Calculated properties

| formula | symmetry | case | theory | theoretical min. direct gap [eV] |
|---|---|---|---|---|
| CsSrBi | P4/nmm, no. 129 | at 3 GPa | mBJ | 2.042 |